DFT results

Calculations on gaseous Ga(GeH3)Cl2⁻ (doublet, anion of: dichloro(germyl)gallium) with ωB97X-D3(BJ) yield a distance between Ga and Ge of 2.469 angstrom, a distance between the central Ga atom and a coordinating Cl atom of 2.268 angstrom, a Cl-Ga-Cl bond angle of 106 degrees and a Cl-Ga-Ge bond angle of 107 degrees.